Simulation summary

Within optB86b-vdW on r2SCAN geometries, Cd impurity in TaC in Fm-3m (Δμ_i ≤ 0 and vacancy E_f ≥ 0 as the only bounds on the rich limits, no limits from other compounds) (remark: the same calculation in r2SCAN missed its lab check; this route is in doubt) is found to have an equilibrium activation energy of diffusion by Ta vacancies, from its most stable site (Ta-rich) of 8.33 eV and an equilibrium activation energy of diffusion by Ta vacancies, from its most stable site (C-rich) of 7.73 eV.